Sn2Mn (P4/mmm) was studied in DFT-r2SCAN (remark: not the ground state; doubtful), where its ΔE_f equals 0.11 eV atom⁻¹. In the lab, Sn2Mn (tetragonal, I4/mcm) shows a formation enthalpy of -27.4 kJ/mol (298 K).

AlPtO4 (I4_1md) was studied in DFT-PBEsol, where its cell volume per atom equals 9.8 Å3/atom.

Ru3CoMn2Ca3As6 (F222) was studied in DFT-PBEsol, where its DOS near E_F (about ±0.4 eV) equals 0.592 states/eV per atom, its spin polarization P close to the Fermi level equals -26.04 % and its highest spin magnetic moment among all atomic sites equals 1.967 Bohr magnetons.

Within DFT-HSE06, Ni4PdCoPt2Si4 (Amm2) (-1% biaxial strain in the (001) plane) is found to have a cell volume per atom of 11.9 Å3/atom.

Mo5Ti3 (P4/mmm) (on the lattice of Ti3Co5) was studied in DFT-r2SCAN, where its avg. NN distance r_NN equals 2.544 angstrom and its average of the 14 shortest interatomic distances from the Mo site equals 2.722 angstrom.

Within PET-OMAD-S (machine-learned potential), ZnPb6STe6 (R3m) is found to have a Voigt–Reuss–Hill shear modulus of 10.52 GPa, an isotropic Young's modulus in the Voigt–Reuss–Hill (VRH) scheme of 29.24 GPa, a C11 of 50.60 GPa, a C12 of 42.73 GPa, a C13 of 36.52 GPa and a C33 of 65.71 GPa.

güggenite (Cu2MgO3) (-0.5% uniaxial strain along [100]) was studied in PBEsol+DMFT, where its maximum PM-phase persistent d-shell moment equals 0.854 Bohr magnetons and its max. instantaneous d moment equals 0.937 Bohr magnetons.

Within DFT-PBEsol, BiPbAsSe5 (P-1) (remark: without LO-TO splitting) is found to have a top zone-centre optical mode of 279 cm-1.